Crystal & Symmetry & Functional & Result \\
\hline
C$_{28}$H$_{30}$N$_{4}$NiO$_{8}$ & P$\bar{1}$, triclinic & r2SCAN+rVV10 & mean N Bader volume 14.9 Å3; mean H Bader volume 5.3 Å3; mean Ni Bader volume 8.8 Å3; mean C Bader volume 9.9 Å3; mean O Bader volume 16.3 Å3 \\
Fe1 Mg1 Np1 O6 & P3̄1c & r2SCAN+U & mean Mg Bader volume 4.5 Å3; mean Fe Bader volume 8.0 Å3; mean Np Bader volume 13.1 Å3; mean O Bader volume 12.9 Å3 \\
La$_{6}$CoRhIn$_{2}$ & P$\bar{1}$, triclinic & r2SCAN meta-GGA & mean La Bader volume 27.5 Å3; mean Co Bader volume 21.3 Å3; mean Rh Bader volume 27.2 Å3; mean In Bader volume 51.1 Å3 \\
ScTaGe & P4/nmm, tetragonal & r2SCAN meta-GGA & mean Sc Bader volume 12.2 Å3; mean Ta Bader volume 17.8 Å3; mean Ge Bader volume 26.9 Å3 \\